Simulation summary

We ran HSE06 on r2SCAN geometries on a Ga atom (bonded to 6 O; 3.88 Å from the defect) at an O vacancy holding two H (charge 0; as two H on metals; the missing O was bonded to 4 In; nearest metals In at 2.2 Å, In at 2.2 Å, In at 2.2 Å, In at 2.4 Å and In at 3.7 Å) in non-crystalline In-Ga oxide of metal composition In:Ga = 3:1 (remark: such values missed their lab check; a learned potential made the glass) and found that its C_Q(⁷¹Ga) is 13.4 MHz.

When a Ga atom (bonded to 4 O at 1.80 to 1.92 Å) in amorphous In-Ga-Zn-O (In:Ga:Zn = 1:4:1) (defect-free, melt-quenched sample 4) is calculated with r2SCAN with semicore states (remark: such values missed their lab check; a learned potential made the glass), the C_Q(⁷¹Ga) is -21.3 MHz.

We ran r²SCAN on a Ga atom (bonded to 5 O; 2.37 Å from the defect) at an O vacancy holding two H (charge +2; as one H on metal and a hydroxyl; the missing O was bonded to 1 In and 2 Ga; nearest metals Ga at 1.8 Å, Ga at 2.0 Å, In at 2.6 Å, In at 3.3 Å and In at 3.3 Å) in amorphous In-Ga oxide (In:Ga = 2:1) (remark: such values missed their lab check; a learned potential made the glass; includes a lasting rearrangement of the glass) and found that its C_Q(⁷¹Ga) is -20.4 MHz and its η (EFG) is 0.18.

We ran HSE06 on r2SCAN geometries on a Ga atom (bonded to 5 O; 3.48 Å from the defect) at interstitial H (charge -1; as H on metal; nearest metals Zn at 1.6 Å, Zn at 1.7 Å, Zn at 2.8 Å, Ga at 3.0 Å and Zn at 3.1 Å) in non-crystalline Ga-Zn oxide of metal composition Ga:Zn = 2:1 (remark: such values missed their lab check; a learned potential made the glass; usually not the lowest form at this charge) and found that its C_Q(⁷¹Ga) is -27.1 MHz.